Within r2SCAN+rVV10 with HSE06 band edges, ZrO2 (001) [P42/nmc] on a Li3NbO4 (100) [I-43m] substrate is found to have a valence band step from Li3NbO4 to ZrO2 of 0.73 eV and a conduction band step from Li3NbO4 to ZrO2 of 0.94 eV.
Within r2SCAN, the a-ZrO2–largely disordered La3Lu interface (remark: a learned potential made the glass; this method failed its lab check) is found to have an effective work function of 3.347 eV.
Pm-3m Rb3AuO(110) on R3c BiAlO3(11-20) was studied in r2SCAN+rVV10, where its shortest interatomic distance across the interface equals 2.08 Å.
C (110) [Fd-3m] on an InGaSb2 (100) [P-4m2] [zincblende (110)] substrate was studied in r2SCAN+rVV10 with HSE06 band edges, where its valence band step from InGaSb2 to C equals -0.49 eV and its conduction band step from InGaSb2 to C equals 4.70 eV.
Within r2SCAN+rVV10, Pb (111) on δ-MoN-type MoN (0001) is found to have a work of separation W_sep of 1.37 J/m², a W_ad (capped at 2γ_metal) of 0.93 J/m², a contact angle θ of 0 ° and an interface spacing of 1.85 Å.
monolayer MoTe2 stacked on monolayer ZrS3 was studied in r2SCAN+rVV10, where its interlayer adhesion energy equals 17.42 meV/Å², its interlayer separation equals 3.61 Å and its interface dipole equals -0.027 eV.
the ZnO/Mg0.1875Zn0.8125O heterojunction on GaN(10−10) was studied in HSE06+SOC, where its conduction band step from ZnO to Mg0.1875Zn0.8125O equals 0.233 eV, its calculated E_g(ZnO) equals 2.475 eV and its calculated E_g(Mg0.1875Zn0.8125O) equals 2.847 eV.
the NbIr3 (111) [Pm-3m]/HfS2 (0001) [P-3m1] interface was studied in r2SCAN+rVV10 (remark: this method failed a lab check: work of separation), where its work of separation W_sep equals 1.36 J/m².
ZrSiO4 (110) [I41/amd] on a RbHoS2 (10-14) [R-3m] substrate was studied in r2SCAN+rVV10 with HSE06 band edges (remark: 4f levels left out), where its valence band step from RbHoS2 to ZrSiO4 equals -3.13 eV and its conduction band step from RbHoS2 to ZrSiO4 equals 0.20 eV.
Ni in place of W at the interface of WSi2(110) on Si(111) (1.95×10¹⁴ per cm²) was studied in r2SCAN (remark: another sort of site lies lower; a lone dopant may differ; an idealized interface; this method failed its lab check), where its n-SBH shift relative to the undoped interface equals 0.02 eV.
Within r2SCAN+rVV10, the Ni2Ge (001) [Pnma]/ZnO (11-20) [P63mc] interface (remark: this method failed a lab check: work of separation) is found to have a work of separation W_sep of 1.68 J/m².
the Cr3Si (100) [Pm-3n]/V2AlC (10-10) [P63/mmc] interface was studied in r2SCAN+rVV10, where its work of separation W_sep equals 2.91 J/m², its shortest interatomic distance across the interface equals 2.00 Å and its V_CPD equals -0.33 eV.
Al4CO4 (110) [Cmc21] on a BN (111)B [F-43m] substrate was studied in r2SCAN+rVV10 with HSE06 band edges, where its valence band step from BN to Al4CO4 equals -2.09 eV and its conduction band step from BN to Al4CO4 equals -2.67 eV.
Within r2SCAN, the PtSi/BP (110) interface is found to have a γ_int of 1.48 J/m².
the In/CdS (0001) interface was studied in r2SCAN with HSE06 band edges (remark: this method failed a lab check: a barrier's change between two contacts on one III–V crystal; this method failed a lab check: a barrier's change between two nitrides or other such compounds on Si or Ge), where its n-type SBH equals 0.11 eV and its p-type SBH equals 2.06 eV.
the CaF2 (110) [Fm-3m]/FeCo (110) [Pm-3m] interface was studied in r2SCAN+rVV10 (remark: an idealized interface; this method failed its lab check), where its inverse interface capacitance 1/C_i (ions frozen) equals 0.5 m²/F and its clamped-ion EOT penalty equals 0.2 Å.